Simulation summary

formula, symmetry, method, result
C1 Fe2 Ga2 Sc2, #12, r²SCAN, elastic constant (C46) -7.8 GPa
C40 VGe2, -, r²SCAN, field gradient Vzz (V) -1.10 ×10²¹ V/m²; field gradient's asymmetry (V) 0.70; quadrupole coupling size (V) 1.38 MHz; highest NQR line (V) 0.280 MHz; field gradient Vzz (Ge) -6.92 ×10²¹ V/m²; field gradient's asymmetry (Ge) 0.60
SrMgSi, Pnma, r²SCAN, shear modulus 35.8 GPa; Young's modulus 85.2 GPa; Poisson ratio 0.19; density 3.05 g/cm³; hydrostatic bulk modulus 44.5 GPa; universal anisotropy index 0.70
Cd5 S4 Te1, #156, r²SCAN+rVV10, electron density of states mass 0.14 m_e; effective density of conduction states at 300 K 1.3e+18 per cm³; distance to the next conduction band 0.26 eV; hole mass 0.74 m_e; hole density of states mass 1.1 m_e; effective density of valence states at 300 K 3e+19 per cm³